Al<sub>3</sub>Ru<sub>2</sub>Mg (P4/mmm), (101) slab, t<sub>film</sub> = 11.7 Å by GGA-PBEsol -> E<sub>surf</sub> 2.33 J m⁻²
PdCoRh<sub>2</sub>Sc<sub>4</sub> (R-3m), (10-10) slab, t<sub>film</sub> = 6.5 Å by PET-OMat-S (machine-learned potential) -> E<sub>surf</sub> 1.54 J m⁻²
GaPd<sub>5</sub>Pt<sub>6</sub> (Immm), (001) slab, t<sub>film</sub> = 5.8 Å by r²SCAN -> E<sub>surf</sub> 1.86 J m⁻²
Ga<sub>2</sub>BaGe<sub>2</sub> (Cmcm), (010) slab, t<sub>film</sub> = 10.7 Å by GGA-PBEsol -> E<sub>surf</sub> 0.72 J m⁻²